With r2SCAN, we obtain for γ-tellurium dioxide an electron DOS mass mde of 1.8 m_0, an effective density of states for electrons at room temperature of 6.2e+19 cm⁻³, a spacing of the two lowest CBs of 0.24 eV, a hole effective mass mh* of 3.7 m_0, a hole DOS effective mass of 5.4 m_0 and a valence-band effective DOS at room temperature of 3.1e+20 cm⁻³.

Calculations on NiRb₃O₂ (P4₁2₁2, #92) with r2SCAN yield an electron DOS mass mde of 4.1 m_0, an effective density of states for electrons at room temperature of 2.1e+20 cm⁻³, an E(next same-spin CB) − E(lowest CB) of 0.00 eV, a ΔE from CBM to opposite-spin CBM of 0.38 eV, a hole effective mass mh* of 24 m_0 and a hole DOS effective mass of 8.9 m_0.

Calculations on In₂BaP₂ (P2/m, #10) with r2SCAN+rVV10 yield an electron DOS mass mde of 0.27 m_0, an effective density of states for electrons at room temperature of 3.5e+18 cm⁻³, a spacing of the two lowest CBs of 0.04 eV, a hole effective mass mh* of 0.45 m_0, a hole DOS effective mass of 0.61 m_0 and a valence-band effective DOS at room temperature of 1.2e+19 cm⁻³.

With r2SCAN, we obtain for Np₂Fr₂O₇ (C2/m, #12) an electron DOS mass mde of 7.1 m_0, an effective density of states for electrons at room temperature of 4.7e+20 cm⁻³, an E(next same-spin CB) − E(lowest CB) of 0.12 eV, a hole effective mass mh* of 22 m_0, a hole DOS effective mass of 19 m_0 and a valence-band effective DOS at room temperature of 2.1e+21 cm⁻³.

Calculations on Mg₂LiRb₃Cl₈ (P3̄m1, #164) with r2SCAN+rVV10 yield an electron DOS mass mde of 0.44 m_0, an effective density of states for electrons at room temperature of 7.3e+18 cm⁻³, a spacing of the two lowest CBs of 1.71 eV, a hole effective mass mh* of 3.0 m_0, a hole DOS effective mass of 5.8 m_0 and a valence-band effective DOS at room temperature of 3.5e+20 cm⁻³.

With r2SCAN+rVV10, we obtain for C₁₈H₂₂N₈O₂S₂ (P1̄, #2) an electron DOS mass mde of 3.1 m_0, an effective density of states for electrons at room temperature of 1.4e+20 cm⁻³, a spacing of the two lowest CBs of 0.38 eV, a hole effective mass mh* of 3.4 m_0, a hole DOS effective mass of 4.7 m_0 and a valence-band effective DOS at room temperature of 2.6e+20 cm⁻³.

With r2SCAN+rVV10, we obtain for ULiCsP₂S₈ (R3̄c, #167) an electron DOS mass mde of 18 m_0, an effective density of states for electrons at room temperature of 1.9e+21 cm⁻³, an E(next same-spin CB) − E(lowest CB) of 0.00 eV, a hole DOS effective mass of 12 m_0, a valence-band effective DOS at room temperature of 9.8e+20 cm⁻³ and a splitting between the top valence band and the next same-spin band of 0.00 eV.

With r2SCAN, we obtain for K₂ZrO₆H₆ (R3̄, #148) an electron DOS mass mde of 7.0 m_0, an effective density of states for electrons at room temperature of 4.6e+20 cm⁻³, a spacing of the two lowest CBs of 0.00 eV, a hole effective mass mh* of 8.2 m_0, a hole DOS effective mass of 17 m_0 and a valence-band effective DOS at room temperature of 1.8e+21 cm⁻³.

With r2SCAN+rVV10, we obtain for C₁₅H₁₂O₄ (P2₁, #4) an electron DOS mass mde of 14 m_0, an effective density of states for electrons at room temperature of 1.3e+21 cm⁻³, a spacing of the two lowest CBs of 0.00 eV, a hole effective mass mh* of 7.1 m_0, a hole DOS effective mass of 10 m_0 and a valence-band effective DOS at room temperature of 8e+20 cm⁻³.

Calculations on C₁₃H₂₃N₃O₃ (P1, #1) with r2SCAN+rVV10 yield an electron DOS mass mde of 8.3 m_0, an effective density of states for electrons at room temperature of 6e+20 cm⁻³, a spacing of the two lowest CBs of 0.19 eV, a hole effective mass mh* of 8.2 m_0, a hole DOS effective mass of 8.5 m_0 and a valence-band effective DOS at room temperature of 6.2e+20 cm⁻³.

With r2SCAN, we obtain for Ac₃YCs₄O₈ (R3̄m, #166) an electron DOS mass mde of 0.91 m_0, an effective density of states for electrons at room temperature of 2.2e+19 cm⁻³, a spacing of the two lowest CBs of 0.00 eV, a hole effective mass mh* of 1.4 m_0, a hole DOS effective mass of 2.3 m_0 and a valence-band effective DOS at room temperature of 8.6e+19 cm⁻³.

Calculations on C₇H₁₀N₂O₆ (P2₁, #4) with r2SCAN+rVV10 yield an electron DOS mass mde of 8.9 m_0, an effective density of states for electrons at room temperature of 6.6e+20 cm⁻³, a spacing of the two lowest CBs of 0.00 eV, a hole effective mass mh* of 11 m_0, a hole DOS effective mass of 9.1 m_0 and a valence-band effective DOS at room temperature of 6.9e+20 cm⁻³.